Calculated properties

Q: What does DFT-r2SCAN give for monoclinic Ti3TaNb2C6 [P2/m] (+4.5% [100]/[001] shear strain)?
A: The nearest-neighbor distance averaged over all atoms is 2.172 Å, the distance from titanium to the closest atom in its first coordination shell is 2.160 Å and the longest Ti–neighbour distance in the first coordination sphere is 2.261 Å.

Task: estimate the DFT-PBE result for tetragonal TiSiO4 [I41md] (keeping the GeSiO4 lattice).
Answer: nearest-neighbor distance averaged over all atoms 1.778 Å and average Ti-site bond length (6 nearest neighbors) 1.923 Å

Task: estimate the DFT-PBEsol result for monoclinic SiGeN2O [P21] (under biaxial strain of +2% in the (100) plane, other dimensions fixed).
Answer: nearest-neighbor distance averaged over all atoms 1.708 Å, distance from nitrogen to the closest atom in its first coordination shell 1.744 Å and longest N–neighbour distance in the first coordination sphere 1.847 Å

Q: What does DFT-PBEsol give for tetragonal Sr2TiSnO6 [P4/mmm] (+3.38% [001]/[100] shear strain)?
A: The nearest-neighbor distance averaged over all atoms is 2.125 Å, the distance from tin to the closest atom in its first coordination shell is 1.995 Å and the longest Sn–neighbour distance in the first coordination sphere is 2.034 Å.

Task: estimate the DFT-PBE result for rhombohedral CuMo3 [R-3m] (keeping the CuAl3 lattice).
Answer: nearest-neighbor distance averaged over all atoms 2.713 Å and average Mo-site bond length (12 nearest neighbors) 2.789 Å

Task: estimate the DFT-PBEsol result for Ruddlesden-Popper Ba2SnO4 [I4/mmm] (under biaxial strain of +3% in the (110) plane, other dimensions fixed).
Answer: nearest-neighbor distance averaged over all atoms 2.279 Å, distance from tin to the closest atom in its first coordination shell 2.093 Å and longest Sn–neighbour distance in the first coordination sphere 2.108 Å

Q: What does DFT-PBE give for Co2FeAl [Fm-3m] (on the lattice of Co2FeSi)?
A: The nearest-neighbor distance averaged over all atoms is 2.434 Å and the average Al-site bond length (8 nearest neighbors) is 2.434 Å.

Task: estimate the DFT-PBE result for tetragonal LiCuO [I4/mmm] (+3.38% [110]/[001] shear strain).
Answer: nearest-neighbor distance averaged over all atoms 1.898 Å, distance from copper to the closest atom in its first coordination shell 1.864 Å and longest Cu–neighbour distance in the first coordination sphere 1.864 Å

Q: What does DFT-PBEsol give for bcc Fe [Im-3m] (-3.6% uniaxial strain along [001], other dimensions held)?
A: The nearest-neighbor distance averaged over all atoms is 2.385 Å, the distance from iron to the closest atom in its first coordination shell is 2.385 Å and the longest Fe–neighbour distance in the first coordination sphere is 2.385 Å.

Task: estimate the DFT-PBEsol result for orthorhombic BaTiO3 (under biaxial strain of +2% in the (010) plane, other dimensions fixed).
Answer: nearest-neighbor distance averaged over all atoms 2.075 Å, distance from oxygen to the closest atom in its first coordination shell 1.848 Å and longest O–neighbour distance in the first coordination sphere 2.030 Å

Q: What does DFT-PBE give for Al4PN3 [P-43m] (on the lattice of Ga4PN3)?
A: The nearest-neighbor distance averaged over all atoms is 2.055 Å and the average Al-site bond length (4 nearest neighbors) is 2.084 Å.

Q: What does rev-vdW-DF2 give for TiMoTe4 [P-6m2] (+2.25% shear strain between [1-100] and [11-20])?
A: The nearest-neighbor distance averaged over all atoms is 2.751 Å, the distance from molybdenum to the closest atom in its first coordination shell is 2.739 Å and the longest Mo–neighbour distance in the first coordination sphere is 2.755 Å.

Task: estimate the DFT-PBE result for FeIr2Ni4Ge [P4/mmm] (-1.5% biaxial strain in the (100) plane, other dimensions held).
Answer: nearest-neighbor distance averaged over all atoms 2.504 Å, distance from iron to the closest atom in its first coordination shell 2.530 Å and longest Fe–neighbour distance in the first coordination sphere 2.569 Å

Q: What does DFT-PBEsol give for orthorhombic BaSrHfTiO6 [Pmmm] ([001] axis strained by -3%, remaining dimensions unchanged)?
A: The nearest-neighbor distance averaged over all atoms is 2.122 Å, the distance from oxygen to the closest atom in its first coordination shell is 1.924 Å and the longest O–neighbour distance in the first coordination sphere is 2.039 Å.

Q: What does DFT-PBE give for LuAlO3 [R3c] (on the lattice of InAlO3)?
A: The nearest-neighbor distance averaged over all atoms is 1.951 Å and the average Lu-site bond length (6 nearest neighbors) is 2.246 Å.

Q: What does DFT-PBE give for orthorhombic W5Ge3Si7 [Fmm2] (under biaxial strain of +2.25% in the (001) plane, other dimensions fixed)?
A: The nearest-neighbor distance averaged over all atoms is 2.629 Å, the distance from germanium to the closest atom in its first coordination shell is 2.608 Å and the longest Ge–neighbour distance in the first coordination sphere is 2.772 Å.